[HSE06] indium gallium zinc oxide in P2/m, W(In), with its cations ordered, in its lowest form at each charge (remark: a doubtful state; its two charges lie on unlike sites or axes; not checked against measurements): transition level above valence band (+3/+2) = 2.08 eV, pressure coefficient of the transition level's height above the valence band (+3/+2) = -49 meV/GPa, pressure coefficient of the transition level's depth below the conduction band (+3/+2) = 72 meV/GPa
[r²SCAN+rVV10] α-cristobalite SiO2(101) with 4.9 single silanols per nm², etch step (*O)2Si(OH)2 + H2O(g) + H2O(g) → (*O)Si(OH)3 + *OH + H2O(g) (H2O breaking the Si-O back bond, with a second H2O as the proton's relay; once the site has reacted with 1 H2O), 1.63 nm² cell: zero-point correction to the activation barrier (from the adsorbed state) = -0.07 eV, zero-point correction to the transition-state energy (relative to the separated reactants) = 0.19 eV, zero-point correction to the co-adsorption energy of both molecules before reaction = 0.26 eV, zero-point correction to the reaction energy (from the separated reactants to the separated products) = 0.11 eV